- diffusion of the Ti self-interstitial along the coincidence interface of C54 TiSi2(001) with Ru(0001), matched at 1:3 surface cells, rotated by 29.9°, Ru strained by 2% and 1.4%, with a the shortest axis and c the longest: r2SCAN meta-GGA (remark: this method missed its lab check; an idealized interface; metastable, as the host can rebuild around the defect; the defect's lowest form includes an antisite, and might come apart; a path might leave an antisite behind) migration barrier in the easiest direction minus the bulk's, plus the segregation energy 0.46 eV
- diffusion of the Ti self-interstitial along the (131) twin boundary in C54 TiSi2, taking a as the shortest and c as the longest cell axis: r2SCAN meta-GGA (remark: not checked against measurements; a path might leave an antisite behind; may depend on the cell's width) migration barrier in the easiest direction minus the bulk's, plus the segregation energy -0.27 eV